Computed values

1. TiW7Si13N28 [#146]: DFT-r2SCAN net magnetic moment μ 0.0 μ_B/atom
2. Co3Si4O10(OH)2 [P-1]: r2SCAN+U+rVV10 (remark: the magnetic order is undecided) net magnetic moment μ 0.4 μ_B/atom
3. La4Au2Bi [#122]: r2SCAN+rVV10 net magnetic moment μ 0.0 μ_B/atom
4. Pd2CuHg2 [I4/mmm]: DFT-r2SCAN net magnetic moment μ 0.0 μ_B/atom
5. ZnGaAlO4 [Imma]: DFT-r2SCAN net magnetic moment μ 0.0 μ_B/atom
6. LiRh2O4 [P2/m]: DFT-r2SCAN net magnetic moment μ 0.0 μ_B/atom
7. BaThO3 [#62]: r2SCAN+rVV10 net magnetic moment μ 0.0 μ_B/atom
8. In2Cr3O12 [#14]: DFT-r2SCAN net magnetic moment μ 0.0 μ_B/atom
9. Na2MgAlGe2 [P-4m2]: DFT-r2SCAN net magnetic moment μ 0.0 μ_B/atom
10. Rb6Al3H4F11 [Pmmm]: DFT-r2SCAN net magnetic moment μ 0.0 μ_B/atom
11. Ti6TlB11 [#166]: DFT-r2SCAN net magnetic moment μ 0.0 μ_B/atom
12. LiTb6Mg22 [Fm-3m]: DFT-r2SCAN (remark: 4f moments left out) net magnetic moment μ 0.0 μ_B/atom
13. Pm2SeO6 [#14]: DFT-r2SCAN (remark: 4f moments left out) net magnetic moment μ 0.0 μ_B/atom
14. ZnVO3F [C2/m]: r2SCAN+rVV10 net magnetic moment μ 0.0 μ_B/atom
15. Ba2PbUO6 [#14]: DFT-r2SCAN net magnetic moment μ 0.0 μ_B/atom
16. PdSe2 [Pa-3]: DFT-r2SCAN net magnetic moment μ 0.0 μ_B/atom
17. Ba2In2O5 [#46]: DFT-r2SCAN net magnetic moment μ 0.0 μ_B/atom
18. CuBeP [F-43m]: HSEsol net magnetic moment μ 0.0 μ_B/atom
19. NbRh4Te [#139]: DFT-r2SCAN net magnetic moment μ 0.0 μ_B/atom
20. Ba2AgO3 [#71]: r2SCAN+rVV10 net magnetic moment μ 0.0 μ_B/atom
21. Hf4Nb2Pt6In4SnSb [#5]: DFT-r2SCAN net magnetic moment μ 0.0 μ_B/atom
22. As2O5 [#15]: r2SCAN+rVV10 net magnetic moment μ 0.0 μ_B/atom
23. LiGa5S8 [#5]: r2SCAN+rVV10 net magnetic moment μ 0.0 μ_B/atom
24. LiCuO2 [#166]: r2SCAN+U+rVV10 net magnetic moment μ 0.0 μ_B/atom
25. BaCuAu [#194]: DFT-r2SCAN net magnetic moment μ 0.0 μ_B/atom
26. Cu2HfO3 [Cm]: DFT-HSE06 net magnetic moment μ 0.0 μ_B/atom
27. PtIn2Te2Se2 [P-3m1]: r2SCAN+rVV10 net magnetic moment μ 0.0 μ_B/atom
28. CaSi2Se5 [#55]: DFT-r2SCAN net magnetic moment μ 0.0 μ_B/atom
29. RhCu9Al8 [R-3m]: DFT-r2SCAN net magnetic moment μ 0.0 μ_B/atom
30. ordered Cs0.5Na0.5LuTe2 [#166]: r2SCAN+rVV10 net magnetic moment μ 0.0 μ_B/atom
31. CsBa2LaPt2Zn2C12 [#164]: r2SCAN+rVV10 net magnetic moment μ 0.0 μ_B/atom
32. Sr2NiIr [#160]: r2SCAN+rVV10 (remark: the magnetic order is undecided) net magnetic moment μ 0.0 μ_B/atom